First-principles data

We ran r2SCAN on SrCa<sub>2</sub>O<sub>3</sub> in Immm, no. 71 and found that its ρ is 4.00 g/cm3, its energy relative to competing phases is 30 meV/atom and its cohesive energy E<sub>c</sub> is 5.52 eV per atom.
We ran r2SCAN on Rb<sub>2</sub>LiPS<sub>4</sub> in Fddd, no. 70 and found that its ρ is 2.51 g/cm3, its energy relative to competing phases is -33 meV/atom and its cohesive energy E<sub>c</sub> is 3.47 eV per atom.
We ran r2SCAN on YCu<sub>4</sub>Al in Cmmm, no. 65 and found that its ρ is 6.80 g/cm3, its energy relative to competing phases is -9 meV/atom, its cohesive energy E<sub>c</sub> is 4.21 eV per atom and its DOS at the Fermi level is 0.46 per eV per atom.
We ran r2SCAN+rVV10 on Ca<sub>5</sub>Sb<sub>3</sub> in P6<sub>3</sub>/mcm, no. 193 and found that its ρ is 3.85 g/cm3, its energy relative to competing phases is 9 meV/atom, its cohesive energy E<sub>c</sub> is 3.62 eV per atom and its DOS at the Fermi level is 0.09 per eV per atom.
When La3Ni2Ge2 in Immm is calculated with r2SCAN, the ρ is 6.80 g/cm3, the energy relative to competing phases is 38 meV/atom, the cohesive energy E<sub>c</sub> is 4.81 eV per atom and the DOS at the Fermi level is 0.82 per eV per atom.
When MgCdSe2 in P-4m2 is calculated with r2SCAN+rVV10, the ρ is 4.51 g/cm3, the energy relative to competing phases is 12 meV/atom and the cohesive energy E<sub>c</sub> is 3.22 eV per atom.
We ran r2SCAN+U on Li<sub>4</sub>Mo<sub>3</sub>O<sub>8</sub> in C2, no. 5 and found that its ρ is 4.55 g/cm3 and its energy relative to competing phases is 68 meV/atom.
When CaThI<sub>6</sub> in P-31c, no. 163 is calculated with r2SCAN+rVV10, the ρ is 4.95 g/cm3, the energy relative to competing phases is 42 meV/atom and the cohesive energy E<sub>c</sub> is 3.66 eV per atom.
We ran r2SCAN on Mg2SnSiP4 in I-4 and found that its ρ is 2.90 g/cm3, its energy relative to competing phases is 4 meV/atom and its cohesive energy E<sub>c</sub> is 3.58 eV per atom.
When Ag<sub>2</sub>MgSnSe<sub>4</sub> in I-42m, no. 121 is calculated with r2SCAN+rVV10, the ρ is 5.19 g/cm3, the energy relative to competing phases is 32 meV/atom and the cohesive energy E<sub>c</sub> is 3.35 eV per atom.
We ran r2SCAN on Gd3Ag4Cd2 in Amm2 and found that its ρ is 9.03 g/cm3, its energy relative to competing phases is 11 meV/atom, its cohesive energy E<sub>c</sub> is 3.14 eV per atom and its DOS at the Fermi level is 0.66 per eV per atom.
When KMgPO4·H2O in Pc is calculated with r2SCAN+rVV10, the ρ is 2.73 g/cm3 and the cohesive energy E<sub>c</sub> is 4.80 eV per atom.